Calculated properties

Compound, Symmetry, Case, Method, Remark, Result
Mg2Ge3, Pnnm, -, r2SCAN meta-GGA, -, density of electronic states g(E) within roughly 0.2 eV on either side of the Fermi level 0.302 states/eV per atom
Ba2Mg3CdSb4, C222, -, TASK, -, directional harmonic mean hole mass ⟨1/mh*⟩⁻¹ 0.368 m_0
Cs4Sr4AsPBi2, I4mm, -, HSEsol, -, volume 43.5 A^3/atom
LaTa2Ge2, I4/mmm, -, MACE-MPA-0 (machine-learned potential), -, lowest optical phonon frequency at Γ (imaginary shown as negative) 108.9 cm^-1
Si7C, P-4m2, -, HSE06 hybrid DFT, doubtful, "calculated direct gap Eg,dir 0.269 eV"
Ti2MoWGe4Si4, C222, -, DFT (PBEsol), -, density of electronic states g(E) within roughly 0.4 eV on either side of the Fermi level 0.408 states/eV per atom
B20 CoSi, P213, +2.4% uniaxial strain along [110], HSE12s, -, strain energy per atom 5.325 meV atom⁻¹; longitudinal stress in uniaxial tension (+) or compression (−) 7.306 GPa
WPdCo, Cmcm, -, PET-OMat-S (machine-learned potential), -, volume 13.7 A^3/atom
MnCo5Ni2, I4/mmm, -, MS-B86bl, -, total magnetic moment per atom 1.69 Bohr magnetons per atom
TaNi6Cd, P4/mmm, -, MACE-MPA-0 (machine-learned potential), -, Hill-averaged shear modulus GH 85.67 GPa; E_Hill 221.4 GPa; C11 250.9 GPa; C12 148.1 GPa; C13 132.2 GPa; C33 272.1 GPa
LaNi2Mg, R-3m, -, r2SCAN meta-GGA, -, mass density 5.947 g/cm³; average nearest-neighbor distance ⟨dNN⟩ 2.609 Å; a-axis lattice constant 4.407 Å; c lattice constant 13.97 Å; ⟨d⟩ from the Mg site to its 6 NNs 2.574 Å
Ga3BiSeTe5, Cm, in the unit cell of BiSb3SeTe5, r2SCAN+rVV10, doubtful: the gap is so narrow that the bands may be crossed or inverted, "calculated direct gap Eg,dir 0.267 eV"